Simulation summary

SOGGA11 run on Ca2NdRuO6 (space group Fm-3m) (remark: doubtful) finished: volume = 13.7 Å³/atom
r2SCAN+rVV10 run on ordered In4SbAs0.5P1.5 (space group Pm) finished: volume = 24.0 Å³/atom